Ge$_{3}$Te$_{2}$Br$_{2}$ in R$\bar{3}$m, No. 166 was studied in r2SCAN+rVV10, averaged at 300 K, where its average hole effective mass equals 0.36 m₀. Rb$_{4}$ZnSbCl$_{3}$ in P6$_{3}$/mmc, No. 194 was studied in a calculation of effective masses (r2SCAN on HSE06's structure, without spin-orbit coupling), where its average hole effective mass equals 0.43 m₀, its DOS effective mass of electrons m$_{de}$ equals 0.23 m₀, its m*$_{e}$ along the lightest axis equals 0.05 m₀, its energy of the next band above the CBM at the same k-point, relative to the CBM equals 0.01 eV, its hole density-of-states effective mass equals 1.22 m₀ and its smallest principal effective mass of holes equals 0.28 m₀. CrSeBr in P4$_{2}$/mmc, No. 131 was studied in r2SCAN, averaged at 300 K, where its average hole effective mass equals 0.27 m₀. Within r2SCAN+D4, averaged at 300 K, ZrCl$_{2}$ in P6$_{3}$/mmc, No. 194 is found to have an average hole effective mass of 0.72 m₀.